amorphous Si<sub>2</sub>N<sub>2</sub>O terminated with 1.7 NH<sub>2</sub>, 3.4 OH and 3.4 NH per nm², surface N atom (bonded to 2 H and Si, and to C of the adsorbate; donating an H bond to N; 0.6 Å below the adsorbate-free surface's top heavy atom) beside intact adsorbed acetone, adsorbate coverage of 0.85 per nm²
functional: r²SCAN+rVV10
remark: one small patch, and a learned potential made the glass; the surface is metastable, as it has a lower form
length of the N–H bond: 1.02 Å
length of the N–Si bond: 2.09 Å
N–C(ads) bond length: 1.48 Å
d(H···N) of the donated H-bond: 2.17 Å

anatase TiO2 with 2 Sc for Ti and 1 Mo for Ti in 16 formula units, lowest arrangement found, stress-free
functional: DFT (PBEsol)
remark: the same calculation in r2SCAN+rVV10 missed its lab check; the rutile cell can't hold a distortion that may lower it; these methods wrongly put other TiO2 phases below rutile
energy with the rutile phase taken as zero: -53.0 meV per formula unit

a single Sb adatom at an A step (with a square microfacet) of Ru(0001)
functional: DFT (PBEsol)
shortest distance to an Ru atom at the bottom of the step: 2.72 Å
AIM atomic charge at the step's foot: 0.17 e
Hirshfeld local magnetic moment magnitude at the bottom of the step: 0.00 μ_B

reaction Al(C2H5)3* → Al(C2H5)2* + C2H5* on Al-terminated γ-TiAl(110) precovered with 7.3 Br per nm², 1.37 nm² of surface per periodic cell
functional: harmonic transition-state theory on optB88-vdW//rev-vdW-DF2
remark: the same calculation in rev-vdW-DF2 missed its lab check on clean surfaces' barriers; the surface itself rearranges; the layer has a lower arrangement that the search missed; the saddle has no imaginary mode on a rigid slab; may include a further rebuilding of the surface; the saddle is mainly another motion than the bond's breaking; may be too fast, as any rise to the separated fragments isn't counted
200 °C forward rate constant, log10(k/s⁻¹): 8.0
300 °C forward rate constant, log10(k/s⁻¹): 8.8
400 °C forward rate constant, log10(k/s⁻¹): 9.4

SiH2I2 adsorbed on Si-terminated PtSi(011) (axes b < a < c) precovered with 6.3 I per nm², 1.58 nm² cell
functional: optB88-vdW//rev-vdW-DF2
remark: the same calculation in rev-vdW-DF2 missed its lab check on clean surfaces; the surface itself rearranges
adsorption energy E<sub>ads</sub> (negative = bound): -0.52 eV

gaseous SnCl4(PH3), name: tetrachloro(phosphine)tin
functional: binary-encounter-Bethe (BEB) theory on G0W0 levels//ωB97X-D3(BJ)
remark: not checked against measurements
σ<sub>ion</sub> (total, electron impact, 100 eV): 20.9 Å²
σ<sub>ion</sub> (total, electron impact, 200 eV): 15.7 Å²
σ<sub>ion</sub> (total, electron impact, 500 eV): 8.85 Å²
σ<sub>ion</sub> (total, electron impact, 1000 eV): 5.27 Å²

NbN in Fm-3m, in compression along [111], other stresses relaxed
functional: DFT (r2SCAN)
remark: in r2SCAN the structure is unstable, or nearly so, even before it's strained
compressive true stress σ<sub>true</sub> at 20% compressive strain: 34.4 GPa

amorphous SiO<sub>2</sub> (4.1 OH/nm²), etch step (*O)3Si(OH) + HF(g) + HF(g) → (*O)2SiF(OH) + *OH + HF(g) (HF breaking the Si-O back bond, with a second HF as the proton's relay), initial d(Si–O) = 1.59, 1.61, 1.64, 1.65 Å at one Si site, 1.45 nm² supercell
functional: r²SCAN+rVV10
remark: this method missed its lab check on barriers; a higher saddle may lie on the way; one patch of a glass that a learned potential made; one site of one small amorphous model; the saddle covers only part of the step; the surface is metastable, as it has a lower form
intrinsic activation energy (relative to the adsorbed reactant): 1.24 eV